Simulation summary

At the r²SCAN with spin–orbit coupling level, Ca₂LaBiO₆ (space group R3̄) shows a r²SCAN energy gap with spin-orbit interaction of 2.90 eV.